{"compound": "Mo-Ni-Ga compound MoNiGa", "space_group": "I4mm, no. 107", "method": "r²SCAN", "volume [Å³ per atom]": 13.2}
{"compound": "TmBi2S4Br", "space_group": "P4/mmm", "method": "HSE", "volume [Å³ per atom]": 26.5}
{"compound": "Nb-Ru-Cu compound Nb2RuCu", "space_group": "Fm-3m, no. 225", "method": "HSE", "volume [Å³ per atom]": 15.4}
{"compound": "CdZnSn2Sb4", "space_group": "I-4", "method": "GGA-PBEsol", "volume [Å³ per atom]": 32.6}
{"compound": "Na2Ga2S3Se", "space_group": "P3m1, no. 156", "system": "at 3 GPa", "method": "optB88-vdW", "volume [Å³ per atom]": 23.0}
{"compound": "V-Ru-In compound V2Ru3In", "space_group": "P4/mmm, no. 123", "method": "rev-vdW-DF2", "volume [Å³ per atom]": 14.6}
{"compound": "barium strontium tantalum oxide BaSrTa4O12", "space_group": "P2/m, no. 10", "method": "MACE-MPA-0 (machine-learned potential)", "volume [Å³ per atom]": 14.0}
{"compound": "TiNbPd4", "space_group": "Pmmm", "method": "GGA-PBEsol", "volume [Å³ per atom]": 15.0}